First-principles data

compound	space group	case	method	result
HgCs2Cl4	#4	-0.8% (010) biaxial strain	GGA-PBEsol	maximum first-shell bond length around cesium 4.344 angstrom; εzz (z normal to the (010) plane) 0.576 %
SrCsBr3	#62	-	GGA-PBE	maximum first-shell bond length around cesium 4.137 angstrom